PBEsol0 run on triclinic PN2Cl5 (P1, triclinic), pressure: 1.5 GPa finished: calculated energy gap = 5.02 eV